First-principles data

an unsupported 6-cation-layer ZrO2 (100) slab cleaved from the centrosymmetric orthorhombic Pbcn phase (orientation referred to a 5.0 Å × 5.6 Å × 5.2 Å cell, in-plane strain εxx = εyy = +3%, uncovered faces) was studied in r2SCAN+rVV10 (remark: not checked against measurements; the Pbcn crystal isn't quite a minimum), where its avg. cation Bader charge, cation layer no. 1 from surface, avg. of both faces equals 2.57 e, its avg. cation Bader charge, cation layer no. 2 from surface, avg. of both faces equals 2.69 e and its avg. cation Bader charge, cation layer no. 3 from surface, avg. of both faces equals 2.69 e.

Within r2SCAN+rVV10, a substrate-free HfO2 film 5 cation layers thick, cut parallel to the (011) plane of the monoclinic P21/c crystal (nothing adsorbed on either face) (remark: not checked against measurements) is found to have an average cation Bader charge in cation layer 1 (counted from the surface with the higher vacuum level) of 2.58 e, an average cation Bader charge in cation layer 2 (counted from the surface with the higher vacuum level) of 2.64 e, an average cation Bader charge in cation layer 3 (counted from the surface with the higher vacuum level) of 2.66 e, an average cation Bader charge in cation layer 4 (counted from the surface with the higher vacuum level) of 2.64 e and an average cation Bader charge in cation layer 5 (counted from the surface with the higher vacuum level) of 2.58 e.